Computed values

Q: What does LDA give for polar orthorhombic (Pca21) ZrO₂ ((011) film at 0% biaxial strain, single domain, axis 1 the long one and 3 along the polarization as counted from fluorite) (remark: not checked against measurements)?
A: The elastic tensor component C44 is 87 GPa, the elastic tensor component C55 is 94 GPa and the elastic tensor component C66 is 132 GPa.

Task: estimate the r2SCAN+rVV10 result for a Ru atom (bonded to H and 10 C) of intact adsorbed Ru(EtCp)2 on clean Ir(111) (coverage 0.98 per nm²) (remark: partly dissociated, with a bond stretched by over 18%; at best metastable, as a reacted form is lower).
Answer: Ru–H bond length 1.77 angstrom, shortest Ru–C bond 2.17 angstrom, d_max(Ru–C) 2.23 angstrom and height above the topmost non-hydrogen atom of the adsorbate-free surface 3.9 angstrom

Task: estimate the r2SCAN on HSE06 geometries result for nitrogen in an interstitial position adjacent to nitrogen in an interstitial position in m-HfO₂ (charge -1, spin 1/2, about Ci symmetry, nucleus: O with 4 Hf at 2.13 to 2.24 Å, 3.97 Å from the atom with the most spin, mean of 2 alike) (remark: in a test radical the isotropic part was over 25% off the all-electron value).
Answer: isotropic ¹⁷O hyperfine constant A_iso -3.70 MHz and ¹⁷O anisotropic HFCC A_aniso (A∥ = A_iso + 2A_aniso) -1.29 MHz

Q: What does collision theory for hard spheres 5 Å across give for the gas-phase reaction Ru(chd)(CO)2 + SiH(OSiH3)3 → RuH(Si(OSiH3)3)(chd)(CO)2 (second reactant: a molecular model of a hydride; surface modeled: silica; chd: 1,3-cyclohexadiene) (remark: not checked against measurements; no saddle was found, and the real rate may be far lower)?
A: The decadic logarithm of an upper limit on the reaction rate constant in cm³ per molecule per second at 100 °C in the high-pressure limit is -9.7, the decadic logarithm of an upper limit on the reaction rate constant in cm³ per molecule per second at 200 °C in the high-pressure limit is -9.6, the decadic logarithm of an upper limit on the reaction rate constant in cm³ per molecule per second at 300 °C in the high-pressure limit is -9.6 and the decadic logarithm of an upper limit on the reaction rate constant in cm³ per molecule per second at 400 °C in the high-pressure limit is -9.5.

Task: estimate the scalar-relativistic r2SCAN result for a neutral Sc atom interacting with a neutral In atom in vacuum (lowest electronic state found).
Answer: highest occupied molecular orbital energy at a separation of 1.3 Å -3.83 eV, highest occupied molecular orbital energy at a separation of 1.4 Å -3.81 eV, highest occupied molecular orbital energy at a separation of 1.5 Å -3.78 eV, highest occupied molecular orbital energy at a separation of 1.6 Å -3.73 eV, highest occupied molecular orbital energy at a separation of 1.8 Å -3.73 eV and highest occupied molecular orbital energy at a separation of 2 Å -3.50 eV

Task: estimate the rev-vdW-DF2 result for single Cu atom on S-deficient freestanding monolayer 1H-NbS₂, one S atom removed from the top surface (remark: not checked against measurements).
Answer: ΔE‡ for downward passage through the sheet, relative to the landing site on the upper face 2.24 eV and through-layer migration barrier for an atom landing on the lower face, relative to its landing site 2.16 eV

Task: estimate the PBEsol result for zinc in an interstitial position in cubic diamond (C) (in the lowest form on its migration path) (remark: the same calculation in r2SCAN missed its lab check).
Answer: relaxation volume of the defect with charge +2, electron chemical potential at the VBM 16.0 Å^3 and Ω_rel for q = +2 with E_F at the conduction-band minimum 17.6 Å^3

Q: What does HSE06 give for gold in an interstitial position in α-Si₃N₄ (with the pure elements as reservoirs) (remark: a lower state may be missing; an unsure finite-size correction; not checked against measurements)?
A: The formation energy E_f of the defect with charge -5 for a Fermi level at the top of the valence band is 32.01 eV.